First-principles data

compound, space group, theory, energy of mixing from B2CS and B2CSe in the I-42d structure [meV/atom]
B4C2SeS, I-4, MACE-MPA-0 (machine-learned potential), 7.016
B8C4SeS3, C2, RPA@r²SCAN, 11.95